DFT results

gas-phase dissociation TiF4(py) → TiF4 + pyridine, py: pyridine by r2SCAN-D4//ωB97X-D3(BJ) (remark: not checked against measurements) → bond dissociation energy at 0 K 0.86 eV
gas-phase ion-pair formation e⁻ + BMe2(NMe2) → BMe(NMe2)⁺ + CH3⁻ + e⁻ by B2GP-PLYP-D3(BJ)//ωB97X-D3(BJ) (remark: not checked against measurements) → thermochemical threshold energy at 0 K 9.89 eV
bare NiAl(110), F atom (bonded to W; F-W 1.88 Å) of intact adsorbed WF6, coverage 1.08 per nm² by r2SCAN on r2SCAN+rVV10 geometries (remark: partly dissociated, with a bond stretched by over 18%; may be in another magnetic state; at best metastable, as a reacted form is lower) → Bader charge of F (ground state) -0.57 e, Bader charge of F (with the core hole, counting its charge) 0.02 e, adsorbate's gain of Bader electrons with the core hole (which overstates the charge transfer) 0.86
gas-phase reaction BOBr⁻ → BO⁻ + Br by ωB97M-V//ωB97X-D3(BJ) (remark: not checked against measurements) → dissociation energy at 0 K 2.13 eV
amorphous In-Ga oxide (In:Ga = 2:1), Ga atom (neighbours O at 1.90, 1.91, 1.97 and 2.02 Å; H at 1.72 Å; nearest metal Ga at 3.11 Å; 1.72 Å from the defect) at an O vacancy holding one H (charge +1; as H on metal; the missing O was bonded to 1 In and 2 Ga; nearest metals Ga at 2.1 Å, Ga at 2.5 Å, In at 3.1 Å, Ga at 3.2 Å and Ga at 3.6 Å) by LAK on r2SCAN geometries (remark: such values missed their lab check; a learned potential made the glass) → quadrupole coupling C_Q of ⁷¹Ga 13.7 MHz, field-gradient asymmetry η 0.13
gaseous SiMe3(dmp), name: (3-dimethylaminopropyl)trimethylsilane by binary-encounter-Bethe (BEB) theory on Hartree-Fock orbitals with an ωB97M-V threshold (remark: not checked against measurements) → total electron-impact ionization cross section at 70 eV 27.4 Å², total electron-impact ionization cross section at 100 eV 26.6 Å², total electron-impact ionization cross section at 200 eV 21.0 Å², total electron-impact ionization cross section at 500 eV 12.2 Å², total electron-impact ionization cross section at 1000 eV 7.36 Å²
amorphous-phase SiO2, reaction Si-O + HBr → Si-Br + H-O of one molecule with one Si-O bond, attack on Si bonded to 4 O, cleaving one typical 1.61 Å bond to O that bridges 2 Si at 158° by rev-vdW-DF2 on r2SCAN+rVV10 geometries (remark: the same calculation in r2SCAN+rVV10 missed its lab check on reaction energies; a learned potential made the glass) → reaction energy (from the free gas and the empty glass, negative if favourable) 1.21 eV
bilayer of a-Al2O3 on top of a-InGaZnO4, Al atom (bonded to 4 O at 1.76 to 1.81 Å; 3.1 Å from the defect's centre; 1.2 Å into the amorphous Al2O3 from the interface) at an O vacancy (charge 0; 2.0 Å into the amorphous Al2O3 from the interface) in a stack by r2SCAN ΔSCF on HSE06 geometries (remark: atoms' shifts narrowly missed their lab check; one small model of the interface; includes a wider rearrangement of the stack; the frozen core made Al's shifts 12% off in test molecules; not converged with the cell's size) → core-level Al 2p binding-energy shift (relative to the same atom without the defect) 0.50 eV